r2SCAN with the gap of HSE06, with independent particles gives orthorhombic NbAgO3 (No. 57) a highest principal refractive index n_max (633 nm) of 2.49.